DFT results

CuF6Ga [P42nm] was studied in r2SCAN meta-GGA, where its theoretical energy gap equals 2.00 eV.

Within HSE06 hybrid DFT, Al2As2K2O7 [Cm] is found to have a theoretical energy gap of 4.71 eV.